When HfCrMn in #6 is calculated with r2SCAN, the density of states at the Fermi energy is 0.63 per eV per atom.

When zinc blende mercury(II) telluride is calculated with r²SCAN+rVV10, the density of states at the Fermi energy is 0.005 per eV per atom.

When YZnAl2 in Cmcm is calculated with r2SCAN, the density of states at the Fermi energy is 0.60 per eV per atom.

We ran r2SCAN on Hf$_{2}$ZrPd$_{3}$ in #65 and found that its density of states at the Fermi energy is 0.88 per eV per atom.